interstitial H near the interface of orthorhombic Hf0.5Zr0.5O2(100) on amorphous SiO2, 1.8 Å into the amorphous SiO2 from interface 1, bonded to 1 O at charge +1, bonded to 1 Si at charge -1, Fermi level at the VBM of orthorhombic Hf0.5Zr0.5O2, against H2 molecules by r2SCAN (remark: one site in one model; the H stays a proton, with its electrons on the stack's own atoms; not checked against measurements) -> formation energy for a defect charge of 0 1.69 eV
Ti(N(CH3)2)3Cp adsorbed on Si-terminated C54-TiSi2(111) precovered with 13.2 H per nm², in-plane cell area 1.82 nm² by optB88-vdW//rev-vdW-DF2 (remark: the same calculation in rev-vdW-DF2 missed its lab check on clean surfaces; the search may have missed a lower arrangement of the layer; may include a further rebuilding of the surface) -> energy of formation from gaseous Ti(N(CH₃)₂)3Cp -0.94 eV
COH adsorbed on RuAl(110) exposing both Al and Ru atoms by RPBE//rev-vdW-DF2 (remark: the same calculation in rev-vdW-DF2 missed its lab check) -> formation energy w.r.t. CH₄(g) + H₂O(g) + H₂(g) 1.48 eV
H adatom on Ru(0001) precovered with 2.9 CH₂CHCH₂ per nm², in-plane cell area 1.02 nm² by r²SCAN+rVV10//rev-vdW-DF2 (remark: the same calculation in rev-vdW-DF2 missed its lab check on clean surfaces) -> E_f [reference species: H₂(g)] -0.72 eV, ΔΔE_ads vs. clean surface (positive = weaker binding) 0.01 eV
interstitial O in amorphous In-Ga oxide (In:Ga = 1:1), at a site where it rests at charge 0 as a peroxide ion, with O bonded to Ga at 1.91 Å, In at 2.38 Å, and O bonded to In at 2.12 Å, In at 2.13 Å, Fermi level at the conduction band minimum, against ½O2 by r2SCAN (remark: a learned potential made the glass; not checked against measurements, and a related check on crystals missed; one site in one model) -> energy of formation for charge state 0 0.91 eV, energy of formation for charge state -2 -0.30 eV
SiF₂I adsorbed on tetragonal MoSi₂(110) with mixed Mo/Si termination by RPBE//rev-vdW-DF2 (remark: the same calculation in rev-vdW-DF2 missed its lab check) -> formation energy with HF(g), SiH₄(g), HI(g) and H₂(g) as reference species -3.97 eV
interstitial-type O defect near the boundary of non-crystalline La₂O₃ on non-crystalline SiO₂, 2.0 Å into the amorphous SiO2 from interface 1, bonded to 1 La + 1 O + 1 Si at charge 0, bonded to 2 Si at charge -2, Fermi level at the VBM of amorphous La2O3, against O2 molecules by r2SCAN (remark: one site in one model; the defect moves or rebonds away from this site; its depth differs with its charge; not checked against measurements) -> formation energy for a defect charge of -1 2.16 eV
interstitial H near the interface of amorphous SiO2 on monolayer MoS2, 0.4 Å into the monolayer MoS2 from interface 1, bonded to 1 O at charge +1, bonded to 1 S at charge -1, Fermi level at the VBM of monolayer MoS2, against H2 molecules by HISS (remark: one site in one model; not checked against measurements) -> formation energy for a defect charge of 0 1.48 eV, formation energy for a defect charge of -1 3.37 eV
atomic O adsorbed on Rh(111) precovered with 1.3 hfac per nm², 1.57 nm² cell, hfac: hexafluoroacetylacetonate by rev-vdW-DF2 (remark: this method missed its lab check on clean surfaces) -> formation energy relative to H₂O(g) and H₂(g) 0.26 eV
cyclo[C(CH3)(Si)CHCHCHCH] adsorbed on Si-terminated HfSi(210) (axes b < c < a) by RPBE//rev-vdW-DF2 (remark: the same calculation in rev-vdW-DF2 missed its lab check; some starts fell apart, so it may be short-lived) -> formation energy w.r.t. CH₄(g) + SiH₄(g) + H₂(g) 7.67 eV
atomic O on Al(CH₃)-precovered (5.9 nm⁻²) Al/Rh-terminated RhAl(110), in-plane cell area 1.01 nm² by rev-vdW-DF2 (remark: this method missed its lab check on clean surfaces; an adsorbed state may be short-lived) -> formation energy relative to H₂O(g) and H₂(g) 0.65 eV, ΔΔE_ads vs. clean surface (positive = weaker binding) 1.21 eV
SiH₃SiH₂* on CsCl-structured RuSi(110), Ru/Si-terminated, precovered with 7.2 Cl nm⁻², in-plane cell area 0.97 nm² by r²SCAN+rVV10//rev-vdW-DF2 (remark: the same calculation in rev-vdW-DF2 missed its lab check on clean surfaces; the surface itself rearranges; an adsorbate has partly split) -> formation energy relative to SiH₄(g) and H₂(g) -1.24 eV